DFT results

DFT (PBEsol) gives platinum selenide (PtSe) (space group P4_2/mmc) a volume of 21 Å3/atom.

r2SCAN meta-GGA gives cesium potassium gold bromide (CsK2Au3Br6) (space group C2/m) a volume of 48 Å3/atom.

PET-OMat-S (machine-learned potential) gives TaGaAs (space group P4/nmm) a volume of 17 Å3/atom.

DFT (PBEsol) gives the Ti-Cu-Pd-Al compound Ti2CuPdAl2 (space group C2/m) a volume of 15 Å3/atom.